Σ3 (112)[11̄0] symmetric tilt CSL boundary in CsCl-type RhAl with Rh substituted by P, Rh substitutional site, 1.4 Å off the boundary plane, 1 solute/0.87 nm² by r²SCAN (remark: not checked against measurements) → solute binding energy relative to a substitutional site in bulk RhAl, negative if bound -1.34 eV